Computed values

At the DFT (PBEsol) level, tetragonal lutetium scandium nitride (LuSc3N4) (P4/mmm, no. 123) shows a density of 6.504 g/cm^3, an average nearest-neighbor distance ⟨dNN⟩ of 2.225 Å, a unit-cell parameter a of 3.212 Å, a c of 9.056 Å and a Lu-site bond length averaged over the 6 nearest neighbours of 2.287 Å. According to MACE-MPA-0 (machine-learned potential), HfTa2 (P-6m2) has a heat of formation of 0.22 eV per atom. According to MACE-MPA-0 (machine-learned potential), trigonal GaB2P3 (P3m1, no. 156) has an atomic volume of 14.1 Å^3/atom. According to PET-OMAD-S (machine-learned potential), SnGe2C (R3m) (+1% biaxial strain in the (0001) plane) has an atomic volume of 19.4 Å^3/atom. At the rev-vdW-DF2 level, trigonal GeAlSbSe (P3m1, no. 156) shows an average electron effective mass of 0.12 m0. According to DFT (PBEsol), tetragonal vanadium palladium nickel germanide (VPdNi2Ge2) (P4mm, no. 99) (under 5 GPa pressure) has an atomic volume of 12.8 Å^3/atom. At the DFT (PBEsol) level, hexagonal intermetallic Ti2In (P6_3/mmc, no. 194) shows a K0 of 116 GPa. According to sX-LDA, tetragonal barium magnesium arsenide (BaMg2As2) (I4/mmm, no. 139) has a theoretical band gap Eg of 0.84 eV. At the r²SCAN+D3(BJ) level, monoclinic Sb4S5 (P2_1, no. 4) (under 3 GPa pressure) shows a unit-cell parameter a of 6.621 Å, a cell length b of 11.51 Å, a c of 6.532 Å, a density of 4.749 g/cm^3, an average nearest-neighbor distance ⟨dNN⟩ of 2.436 Å and a shortest Sb nearest-neighbour distance of 2.418 Å. According to CHGNet 0.3.0 (machine-learned potential), rhombohedral barium chromium fluoride (BaCrF6) (R-3m, no. 166) (under 8 GPa pressure) has a minimum optical phonon frequency ω_min at the Γ point (imaginary modes negative) of -75.88 cm-1. At the GFN1-xTB (tight binding) level, monoclinic BeAg2IBr3 (Cm, no. 8) shows an atomic volume of 32.1 Å^3/atom. According to hybrid DFT (HSE06), tetragonal intermetallic HfTi2Hg3 (P4/mmm, no. 123) has a heat of formation of -0.02 eV per atom. At the DFT (r2SCAN) level, tetragonal zirconium ruthenium nickel silicide (ZrRuNiSi2) (I-4m2, no. 119) shows an atomic volume of 14.5 Å^3/atom. According to rVV10, monoclinic intermetallic Ru2Co2Ni (P2/m, no. 10) has a magnetization M of 0.70 Bohr magnetons per atom. At the HISS level, hexagonal Sr3ZnGe3Si2 (P-62m, no. 189) shows a density of states N(E) averaged over approximately EF ± 0.2 eV of 0.258 states/eV per atom. According to DFT (r2SCAN), matlockite-type PbFI has a theoretical lowest direct band-gap energy E_dir of 2.431 eV. According to DFT (PBEsol), tetragonal intermetallic Ca2YCu3 (P4/mmm, no. 123) has a K0 of 49 GPa. According to DFT (LDA), tetragonal cesium silver carbide (CsAgC2) (P4/mmm, no. 123) has a heat of formation of 0.49 eV per atom. According to r²SCAN+SOC, trigonal francium rubidium silver telluride (FrRbAg2Te2) (P-3m1, no. 164) has an average electron effective mass of 0.10 m0. According to SCAN+rVV10, orthorhombic intermetallic MgRuZn (Imma, no. 74) (remark: doubtful: it includes the strain energy of another functional's geometry) has a heat of formation of -0.17 eV per atom. According to r²SCAN+D3(BJ)-ATM, Sc2ZnGeN4 (I-4) (+2.4% biaxial strain in the (110) plane) has an average high-frequency dielectric constant of 6.125 and a long-wavelength index of refraction (isotropic average) of 2.475. According to HLE17, monoclinic Sr2MnZnO2S2 (Cm, no. 8) has a maximum spin magnetic moment on a single atom of 4.433 μB. At the MGGAC level, Cs3NaMoWO8 (P3m1) (remark: doubtful) shows a harmonic average of the effective mass of holes over crystal directions of 4.929 m0. At the hybrid DFT (HSE06) level, tetragonal intermetallic Ba5In (P4/mmm, no. 123) ((100)-plane biaxial strain: -2.4%) (remark: without LO-TO splitting) shows a highest optical phonon frequency at Γ of 84 cm-1. At the DFT (PBEsol) level, tetragonal barium strontium titanium oxide (BaSr3Ti4O12) (P4/mmm, no. 123) shows an atomic volume of 12.0 Å^3/atom. According to OFR2, cubic ruthenium platinum gallium germanide (RuPtGaGe) (F-43m, no. 216) has an atomic volume of 14.2 Å^3/atom. According to DFT (r2SCAN), tetragonal intermetallic Ir2RhPt (I-4m2, no. 119) has a ρ(300 K) of 8.4 μΩ·cm. At the hybrid DFT (HSE06) level, CaMgIn (P4/nmm) (remark: without LO-TO splitting) shows a highest optical phonon frequency at Γ of 229 cm-1. At the PET-OMat-S (machine-learned potential) level, AgCuIn2Se4 (I-42m) (remark: without LO-TO splitting) shows a highest optical phonon frequency at Γ of 196 cm-1. At the DFT (PBEsol) level, tetragonal indium palladium arsenide (InPd5As) (P4/mmm, no. 123) shows a heat of formation of -0.51 eV per atom. At the DFT (LDA) level, Mo5As2P3 (P-6m2) shows a density of states N(E) averaged over approximately EF ± 0.2 eV of 0.441 states/eV per atom. At the DFT (PBEsol) level, Zn3CdBi2P2N8 (P1) shows a minimum optical phonon frequency ω_min at the Γ point (imaginary modes negative) of 73.03 cm-1, an average high-frequency dielectric constant of 8.253 and a long-wavelength index of refraction (isotropic average) of 2.873.